Simulation summary

A two-dimensional structure of ReS₃SeW was studied in PBEsol, where its density of states N(E) averaged over approximately EF ± 0.2 eV equals 0.466 states/eV per atom. AlB₇N₆P₂ (Pm) (under 1 GPa pressure) was studied in PBE+D3(BJ), where its a equals 4.325 Å, its unit-cell parameter b equals 2.562 Å, its length of lattice vector c equals 16.41 Å, its mass per unit volume equals 2.277 g/cm^3, its average nearest-neighbor distance equals 1.591 Å and its minimum distance from Al to its nearest neighbors equals 2.562 Å.